First-principles data

Q: What does PBEsol ΔSCF on r²SCAN+rVV10 geometries give for a surface Zn atom (bonded to 4 O; 1.2 Å below the adsorbate-free surface's top heavy atom; one of 3 alike) beside the adsorbed product of the step O-H* + InMe2(dmp) → O-InMe(dmp)* + CH4 (dmp = 3-dimethylaminopropyl) on hydroxylated (0001) surface of wurtzite ZnO with 5.6 bridging OH groups per nm² (adsorbate coverage of 0.92 per nm²) (remark: its lab check passed, but had no case like this; the slab has an unscreened polarization field; the slab's own field lowers the top's lines by roughly 0.2 eV against the substrate's; the product may have lower forms)?
A: The core-level Zn 2p3/2 binding-energy shift (relative to the substrate's own line) is 0.50 eV.